First-principles data

formula, case, functional, remark, result
perovskite SrTiO₃ with 1 Ti replaced by Hf in a supercell of 4 formula units, "(001) film at 0% biaxial strain, space group P1, pseudocubic axes a ≤ b", r²SCAN+rVV10, not checked against measurements; for one orientation of the dopants; omits the quantum motion that keeps real SrTiO3 non-polar; includes local shifts around the defects, mean Ti polar displacement ⟨u_a⟩ 0.049 angstrom; site-averaged Ti polar displacement δ_b 0.047 angstrom; polar displacement parallel to c averaged over titanium sites 0.076 angstrom
Cu₂O(100) with 5.6×10¹⁴ cm⁻² bridging OH (copper native oxide model), "bis(tert-butylimido)bis(dimethylamido)molybdenum adsorbed, 1.43 nm² cell", rev-vdW-DF2//r²SCAN+rVV10, not checked against measurements, "adsorption energy of the intact molecule, negative when bound -1.03 eV"
"Al₀.₈₃Sc₀.₁₇N in the flat-layer P6_3/mmc-type hexagonal structure (planarity imposed), 2.08% of cation sites occupied by Lu", "stress-free, one quasi-random Al39Sc8LuN48 cell", DFT (PBEsol), not checked against measurements, E − E_wz 104.3 meV per formula unit
clean InP(001)-2×4 with mixed dimers, "reaction CBr4(g) → CBr3* + Br* (dissociative adsorption; CBr3 goes to the In atom and Br to the P atom) at the two atoms of one dimer (bare In and bare P), 2.77 nm² cell", r²SCAN+rVV10, -, "d(C-In) of the new bond, product 2.23 angstrom; d(Br-P) of the new bond, product 2.30 angstrom"
neutral loss of H from rearranged gaseous MoHCl₄⁺ yielding the fragment ion MoCl₄⁺, -, ωB97M-V//ωB97X-D3(BJ), not checked against measurements, dissociation energy D_0 2.14 eV
gas-phase reaction SiF3(NH2) → SiF2(NH2) + F, -, a collision-limit estimate on r²SCAN-D4//PBE0-D3(BJ), not checked against measurements, upper limit of log10 k∞ (k∞ in s⁻¹) at 200 °C -55.8; upper limit of log10 k∞ (k∞ in s⁻¹) at 300 °C -43.0; upper limit of log10 k∞ (k∞ in s⁻¹) at 400 °C -34.0
hydrogen interstitial (H_i) in amorphous In-Zn oxide with In:Zn = 1:1, "162-atom sample no. 6, Fermi level at the conduction band minimum, against ½H2", r2SCAN meta-GGA, a learned potential made the glass; not checked against measurements; the trap may ionise in a larger cell, "defect formation energy at the lowest-energy site (q = -1, OH beside two trapped electrons) 0.19 eV"
Br/Ag(100) with 0.8 Br atoms nm⁻² adsorbed on the originally clean surface, 1.33 nm² cell, r²SCAN+rVV10, -, "initial mean Bader charge of surface Ag later bonded to 1 added Br -0.02 e; q_Ag from Bader analysis, averaged over surface Ag with 1 bonded added Br, after modification 0.09 e; average backbond length to Ag before the modification for surface Ag bound to 1 of the added Br (intact backbonds only) 2.870 angstrom; mean Ag–Ag back-bond length after modification, intact back bonds of surface Ag bonded to 1 added Br 2.893 angstrom"